Sr₄FeSbO₈ in Cmmm, No. 65, As substitutional on O (As(O)) (next to 1 Fe), 1 in 16 | evGW@r²SCAN (remark: not the ground state) | calculated maximum bandgap in the neighbourhood of the Fermi energy 2.424 eV | calculated gap between the highest occupied and lowest unoccupied levels 2.424 eV
MgAu₂AgAl₂ in P-3m1, No. 164 | DFT (r2SCAN) | average volume per atom 16.7 Å^3/atom
Pt4CuSn in C2/m, (100) surface, 8.8 Å film | HSE03+SOC | calculated bandgap 0.00 eV
Cs3CoH6 in Fm-3m, neutral H vacancy, 30-atom cell, from the pure elements | vdW-DF2 | formation enthalpy 0.90 eV
CoSi₃₁ in R3, No. 146, close pair | PET-OMat-S (machine-learned potential) | defect pairing energy (negative when pairing is favourable) 0.602 eV
TlCdFBr2 in P21/m, sheet, 2 layers | DFT (LDA) | E_vac − E_VBM 6.49 eV
(110) Zn₃S₂Se surface in Cmc2₁, No. 36, 3.8 Å film | hybrid DFT (HSE06) | nearest-neighbor distance averaged over all atoms 2.277 Å | vertical distance between the film's topmost and bottommost nuclei 3.400 Å | minimum interatomic distance 2.255 Å
InAl₂As₃ in Cc, No. 9, Ge substitutional on In (Ge(In)), 1 in 8 | hybrid DFT (HSE06) (remark: doubtful: it includes the strain energy of another functional's geometry) | substitution energy E_sub 1.67 eV